crystal	symmetry	method	result
trigonal C3 Mo2 Zr4	#156	v2-sregTM	N(E) within ~0.2 eV of EF 1.005 states/eV per atom
Pb3Ni2O5	Cmmm	BEEF-vdW	N(E) within ~0.2 eV of EF 0.504 states/eV per atom; spin polarization near the Fermi level -29.91 %; largest atomic spin magnetic moment 0.226 μB
RePt3O6	Cmmm	PBEsol+U	N(E) within ~0.2 eV of EF 0.491 states/eV per atom
orthorhombic Al1 Mo5 Ti1	#42	HSE12	N(E) within ~0.2 eV of EF 0.463 states/eV per atom